Computed values

crystal & symmetry & functional & calculated least direct gap [eV] & calculated band gap with spin-orbit coupling [eV] \\
\hline
Ba2OClF & P3m1 & HSE06 & 5.01 & 4.70 \\